Calculated properties

B3LYP-D4/C-PCM predicts that the aqueous reaction of H<sub>3</sub>PO<sub>4</sub> with SiH(OH)<sub>2</sub>–NHSiH<sub>3</sub> (a molecular model of silicon nitride) to cleave the Si–N linkage (3 further explicit waters, etchant at 1 mol/L, associative path) (remark: this method missed its lab check; ωB97M-V's Si-N barriers are far below those from measured etch rates) has a Gibbs free energy increase at 25 °C between the two points that define the ωB97M-V barrier of 38.3 kJ/mol.
B3LYP-D4/C-PCM gives the wet-etch reaction in which aqueous HF<sub>2</sub>⁻ breaks the Si-Si bond of silicon modeled as a Si(SiH<sub>3</sub>)<sub>2</sub>(OH)-SiH<sub>3</sub> cluster (6 further explicit waters, etchant at 1 mol/L, associative path) (remark: this method missed its lab check) a Gibbs free energy increase at 25 °C between the two points that define the ωB97M-V barrier of 90.9 kJ/mol.
B3LYP-D4/C-PCM gives Sc-O bond breaking by HCl(aq) in Sc<sub>2</sub>O<sub>3</sub> modeled as a Sc(OH)F(H<sub>2</sub>O)-OSc(OH)<sub>2</sub>(H<sub>2</sub>O) cluster (3 further explicit waters, etchant at 1 mol/L, its parts already together, a path on which the metal first binds the new group) (remark: this method missed its lab check; the metal has fewer neighbors than in many solids, so may react far more easily than its film; the metal may hold too few waters; ωB97M-V's barriers on metals are below measured ones; forms with a further bridge, which can be much lower, were left out) a Gibbs free energy increase at 25 °C between the two points that define the ωB97M-V barrier of 50.9 kJ/mol.
B3LYP-D4/C-PCM predicts that the reaction of the F⁻ anion with the silicon nitride model compound SiF<sub>3</sub>-NHSiH<sub>3</sub> to break the Si–N bond under aqueous conditions (no further explicit waters, etchant at 1 mol/L, associative path) (remark: this method missed its lab check; rough, as its top isn't a saddle; with so few waters the separated reactants lie too high, so the etchant seems too reactive; ωB97M-V's Si-N barriers are far below those from measured etch rates) has a Gibbs free energy increase at 25 °C between the two points that define the ωB97M-V barrier of 242.4 kJ/mol.
B3LYP-D4/C-PCM predicts that W–O bond cleavage in WO<sub>2</sub>(OH)-OWO<sub>2</sub>OH (a cluster model of WO<sub>3</sub>) by H<sub>2</sub>PO<sub>4</sub>⁻ in aqueous solution (3 further explicit waters, etchant at 1 mol/L, a path on which the metal first binds the new group) (remark: this method missed its lab check; the metal has fewer neighbors than in many solids, so may react far more easily than its film; the metal may hold too few waters; ωB97M-V's barriers on metals are below measured ones; forms with a further bridge, which can be much lower, were left out) has a Gibbs free energy increase at 25 °C between the two points that define the ωB97M-V barrier of 38.8 kJ/mol.
B3LYP-D4/C-PCM predicts that neutral hydrolysis of the Ti–N bond of Ti(OH)<sub>3</sub>-NHTi(OH)<sub>3</sub> (a model cluster for the oxidized titanium nitride surface) in water (3 further explicit waters, in pure water, hydrolysis) (remark: this method missed its lab check; the metal has fewer neighbors than in many solids, so may react far more easily than its film; the metal may hold too few waters; ωB97M-V's barriers on metals are below measured ones; forms with a further bridge, which can be much lower, were left out) has a Gibbs free energy increase at 25 °C between the two points that define the ωB97M-V barrier of 24.0 kJ/mol.
B3LYP-D4/C-PCM predicts that the reaction SiH<sub>2</sub>(OH)-SiH(SiH<sub>3</sub>)<sub>2</sub> + HF (Si-Si cleavage, aqueous, Si cluster model) (3 further explicit waters, etchant at 1 mol/L, associative path) (remark: this method missed its lab check) has a Gibbs free energy increase at 25 °C between the two points that define the ωB97M-V barrier of 87.4 kJ/mol.
B3LYP-D4/C-PCM gives H<sub>3</sub>PO<sub>4</sub>-assisted hydrolysis of the Si–N bond of Si(OH)-NH at a corner of the Si<sub>4</sub>(NH)<sub>6</sub> cage (silicon nitride cluster model, other corners H-terminated) in aqueous solution (3 further explicit waters, etchant at 1 mol/L, associative path) (remark: this method missed its lab check; ωB97M-V's Si-N barriers are far below those from measured etch rates) a Gibbs free energy increase at 25 °C between the two points that define the ωB97M-V barrier of 53.6 kJ/mol.
B3LYP-D4/C-PCM gives In-O bond breaking by HCl(aq) in In<sub>2</sub>O<sub>3</sub> modeled as an InF<sub>2</sub>(H<sub>2</sub>O)-OIn(OH)<sub>2</sub>(H<sub>2</sub>O) cluster (3 further explicit waters, etchant at 1 mol/L, its parts already together, a path on which the metal first binds the new group) (remark: this method missed its lab check; the metal has fewer neighbors than in many solids, so may react far more easily than its film; the metal may hold too few waters; ωB97M-V's barriers on metals are below measured ones; forms with a further bridge, which can be much lower, were left out) a Gibbs free energy increase at 25 °C between the two points that define the ωB97M-V barrier of 45.5 kJ/mol.
B3LYP-D4/C-PCM predicts that Si-H bond oxidation by aqueous peracetic acid (Si cluster model Si(SiH<sub>3</sub>)(OH)<sub>2</sub>-H) (3 further explicit waters, etchant at 1 mol/L, multistep oxidation) (remark: this method missed its lab check) has a Gibbs free energy increase at 25 °C between the two points that define the ωB97M-V barrier of 80.5 kJ/mol.
B3LYP-D4/C-PCM predicts that Al-O bond breaking by H<sub>2</sub>SO<sub>4</sub>(aq) in Al<sub>2</sub>O<sub>3</sub> modeled as an Al(OH)<sub>2</sub>(H<sub>2</sub>O)-OAl(OH)<sub>2</sub>(H<sub>2</sub>O) cluster (3 further explicit waters, etchant at 1 mol/L, its parts already together, a path on which the metal first binds the new group) (remark: this method missed its lab check; the metal has fewer neighbors than in many solids, so may react far more easily than its film; the metal may hold too few waters; ωB97M-V's barriers on metals are below measured ones; forms with a further bridge, which can be much lower, were left out) has a Gibbs free energy increase at 25 °C between the two points that define the ωB97M-V barrier of 63.2 kJ/mol.
B3LYP-D4/C-PCM gives the aqueous cleavage of the Ge-O bond of Ge(OH)3-OGe(OH)3 (a cluster model of GeO2) by HF (3 further explicit waters, etchant at 1 mol/L, associative path) (remark: this method missed its lab check) a Gibbs free energy increase at 25 °C between the two points that define the ωB97M-V barrier of 22.1 kJ/mol.
B3LYP-D4/C-PCM predicts that the aqueous cleavage of the Mo-O bond of MoO2(OH)-OMoO2OH (a cluster model of MoO3) by water (3 further explicit waters, in pure water, hydrolysis) (remark: this method missed its lab check; rough, as its top isn't a saddle; the metal has fewer neighbors than in many solids, so may react far more easily than its film; the metal may hold too few waters; ωB97M-V's barriers on metals are below measured ones; forms with a further bridge, which can be much lower, were left out) has a Gibbs free energy increase at 25 °C between the two points that define the ωB97M-V barrier of 0.7 kJ/mol.
B3LYP-D4/C-PCM gives HF<sub>2</sub>⁻-induced cleavage in water of the Si–Ge bond in a Si(OSiH<sub>3</sub>)<sub>3</sub>-GeH<sub>3</sub> cluster representing SiGe below its native oxide layer (3 further explicit waters, etchant at 1 mol/L, associative path) (remark: this method missed its lab check; B3LYP-D4 and ωB97M-V disagree, so the saddle may be misplaced; ωB97M-V's barriers for Ge and SiGe are far above those from measured etch rates) a Gibbs free energy increase at 25 °C between the two points that define the ωB97M-V barrier of 89.8 kJ/mol.
B3LYP-D4/C-PCM gives the reaction Si(OH)<sub>3</sub>-SiH<sub>3</sub> + HF (Si-Si cleavage, aqueous, Si cluster model) (4 further explicit waters, etchant at 1 mol/L, associative path) (remark: this method missed its lab check) a Gibbs free energy increase at 25 °C between the two points that define the ωB97M-V barrier of 86.4 kJ/mol.
B3LYP-D4/C-PCM predicts that the aqueous reaction of H<sub>3</sub>PO<sub>4</sub> with Si(NH<sub>2</sub>)(OH)<sub>2</sub>–NH<sub>2</sub> (a molecular model of silicon nitride) to cleave the Si–N linkage (3 further explicit waters, etchant at 1 mol/L, associative path) (remark: this method missed its lab check; ωB97M-V's Si-N barriers are far below those from measured etch rates) has a Gibbs free energy increase at 25 °C between the two points that define the ωB97M-V barrier of 26.6 kJ/mol.
B3LYP-D4/C-PCM gives the aqueous cleavage of the Si-H bond of Si(GeH3)2(SiH3)-H (a cluster model of SiGe) by HF (3 further explicit waters, etchant at 1 mol/L, associative path) (remark: this method missed its lab check) a Gibbs free energy increase at 25 °C between the two points that define the ωB97M-V barrier of 102.0 kJ/mol.
B3LYP-D4/C-PCM gives the aqueous cleavage of the Ti-O bond of Ti(OH)3-OTi(OH)3 (a cluster model of TiO2) by OH⁻ (3 further explicit waters, etchant at 1 mol/L, hydrolysis) (remark: this method missed its lab check; the metal has fewer neighbors than in many solids, so may react far more easily than its film; the metal may hold too few waters; ωB97M-V's barriers on metals are below measured ones; forms with a further bridge, which can be much lower, were left out) a Gibbs free energy increase at 25 °C between the two points that define the ωB97M-V barrier of 44.7 kJ/mol.
B3LYP-D4/C-PCM predicts that the aqueous cleavage of the Hf-O bond of Hf(OH)3-OAl(OH)2(H2O) (a cluster model of doped or mixed HfO2) by HF (3 further explicit waters, etchant at 1 mol/L, a path on which the metal first binds the new group) (remark: this method missed its lab check; the metal has fewer neighbors than in many solids, so may react far more easily than its film; the metal may hold too few waters; ωB97M-V's barriers on metals are below measured ones; forms with a further bridge, which can be much lower, were left out) has a Gibbs free energy increase at 25 °C between the two points that define the ωB97M-V barrier of 54.4 kJ/mol.
B3LYP-D4/C-PCM gives the rupture of the Si–O bond of Si(OH)<sub>3</sub>-OB(OH)<sub>2</sub> (a molecular model of borosilicate glass) by the OH⁻ anion in water (3 further explicit waters, etchant at 1 mol/L, associative path) (remark: this method missed its lab check) a Gibbs free energy increase at 25 °C between the two points that define the ωB97M-V barrier of 72.5 kJ/mol.
B3LYP-D4/C-PCM gives the aqueous reaction Si(OH)<sub>3</sub>-NH<sub>2</sub> + OH⁻ (Si–N scission, SiN_x cluster model) (4 further explicit waters, etchant at 1 mol/L, associative path) (remark: this method missed its lab check; ωB97M-V's Si-N barriers are far below those from measured etch rates) a Gibbs free energy increase at 25 °C between the two points that define the ωB97M-V barrier of 61.4 kJ/mol.
B3LYP-D4/C-PCM gives Si–O bond cleavage in Si(OH)<sub>3</sub>-OSi(OH)F<sub>2</sub> (a cluster model of SiO<sub>2</sub>) by HF<sub>2</sub>⁻ in aqueous solution (3 further explicit waters, etchant at 1 mol/L, associative path) (remark: this method missed its lab check) a Gibbs free energy increase at 25 °C between the two points that define the ωB97M-V barrier of 32.6 kJ/mol.
B3LYP-D4/C-PCM predicts that the aqueous cleavage of the Si-N bond of Si(NH2)F2-NH2 (a cluster model of silicon nitride) by H3PO4 (3 further explicit waters, etchant at 1 mol/L, associative path) (remark: this method missed its lab check; ωB97M-V's Si-N barriers are far below those from measured etch rates) has a Gibbs free energy increase at 25 °C between the two points that define the ωB97M-V barrier of 54.1 kJ/mol.
B3LYP-D4/C-PCM predicts that Si(SiH<sub>3</sub>)<sub>3</sub>-H + F⁻ (aqueous Si-H cleavage, Si cluster model) (3 further explicit waters, etchant at 1 mol/L, direct path with no adduct) (remark: this method missed its lab check) has a Gibbs free energy increase at 25 °C between the two points that define the ωB97M-V barrier of 142.5 kJ/mol.